According to r2SCAN meta-GGA, boron on the aluminum site complexed with oxygen on the nitrogen site (BAl–ON) in aluminum nitride AlN (charge -1, atom: O with 3 Al at 1.81 to 1.83 Å, part of the defect) has a net Bader charge on O in the ground state of -1.69 e.